DFT results

rhombohedral Mn<sub>6</sub>Co<sub>7</sub> in No. 166 was studied in PBEsol (remark: doubtful), where its calculated band gap equals 0.00 eV. orthorhombic ordered CaCd<sub>0.5</sub>Zn<sub>0.5</sub>Se<sub>2</sub> in No. 42 was studied in HSE06, where its calculated band gap equals 2.56 eV. orthorhombic TaWIrPt<sub>5</sub> in No. 38 was studied in r2SCAN+rVV10, where its calculated band gap equals 0.00 eV. Within HSE06, cubic ordered Be<sub>3</sub>Cd<sub>0.5</sub>Hg<sub>0.5</sub>Se<sub>4</sub> in No. 216 is found to have a calculated band gap of 2.84 eV. Within rSCAN, cubic W<sub>3</sub>Pt in No. 223 (+2% biaxial strain in the (001) plane) is found to have a calculated band gap of 0.00 eV. Within r2SCAN, tetragonal PbGe<sub>4</sub>SiN<sub>8</sub> in No. 82 (+1.6% uniaxial strain along [001], other dimensions held) is found to have a calculated band gap of 1.33 eV. Within HSE06, Zr4Ta2SiC4 in C2/m (at 2 GPa) is found to have a calculated band gap of 0.00 eV. Within MS-PBEl, Ti2Rh in I4/mmm (-1.5% uniaxial strain along [001]) is found to have a calculated band gap of 0.00 eV. Experimentally, unstrained Ti2Rh (phase not stated) has a band gap of 0 eV (a metal, no gap).